Within PBEsol on HSE06 geometries, N on O's site next to S on O's site in wurtzite ZnO (P63mc) (charge +2, spin 1/2, about C1 symmetry, nucleus: Zn with 3 O at 1.91 to 1.95 Å and 1 S at 2.38 Å, 3.3 Å from the atom with the most spin) (remark: the isotropic part lacks core polarization) is found to have a ⁶⁷Zn isotropic hyperfine interaction A$_{iso}$ of -4.19 MHz and a b(⁶⁷Zn) (hyperfine convention A∥ = a + 2b) of 3.05 MHz.
Cd on Ga's site next to Zn on Ga's site in wurtzite GaN (P63mc) (charge 0, spin 1, about C1 symmetry, nucleus: Zn with 4 N at 2.00 to 2.02 Å, part of the defect, 2.02 Å from the atom with the most spin) was studied in DD-PBE0 on HSE06 geometries (remark: the isotropic part lacks core polarization), where its ⁶⁷Zn isotropic hyperfine interaction A$_{iso}$ equals -18.9 MHz and its b(⁶⁷Zn) (hyperfine convention A∥ = a + 2b) equals -2.58 MHz.
$\mathrm{Ti_{Ga}}$–$\mathrm{Zn_{Ga}}$ in monoclinic Ga$_{2}$O$_{3}$ (charge +1, spin 1/2, on the Ga site with 4 O at a mean 1.84 Å and the Ga site with 6 O at a mean 2.00 Å, about C1 symmetry, nucleus: Zn with 4 O at 1.90 to 1.99 Å, part of the defect, 1.99 Å from the atom with the most spin) was studied in PBEsol on HSE06 geometries (remark: the isotropic part lacks core polarization), where its ⁶⁷Zn isotropic hyperfine interaction A$_{iso}$ equals -9.91 MHz and its b(⁶⁷Zn) (hyperfine convention A∥ = a + 2b) equals -1.97 MHz.